Simulation summary

baddeleyite-type HfO$_2$, Sr at the Hf position, -1 charge state, S = 1/2, symmetry close to C1 by r2SCAN on HSE06 geometries (remark: this charge is never the stable one) → summed spin population Σρ(Hf) -0.02 electrons, summed spin population Σρ(O) 1.01 electrons, summed spin population Σρ(Sr) 0.02 electrons